Computed values

- (11-20) Hf2ZnC surface (space group R-3m), 8.1 Å slab: HSE06 work function 3.23 eV
- Mg4ZnIn5 (space group P-1): HSE06 (remark: doubtful) density of states within about 0.2 eV of the Fermi level 0.320 states/eV per atom